Simulation summary

Compound; Case; Theory; Remark; Result
gaseous TiCl(NH3); name: amminechlorotitanium; binary-encounter-Bethe (BEB) theory on G0W0 levels//ωB97X-D3(BJ); "not checked against measurements; a ground state's spin is unsure"; "maximum total electron-impact ionization cross section 13.0 Å²; electron impact energy at maximum σ_ion 64 eV"
(NH₃)_S in free-standing monolayer 2H-WS₂; -; r2SCAN+rVV10; -; equilibrium charge state at midgap 0.00 e